DFT (r2SCAN) run on NiAs-type IrSn (P63/mmc) finished: DOS near EF (about ±0.2 eV) = 0.364 states/eV per atom, average vF = 8.362 10⁵ m/s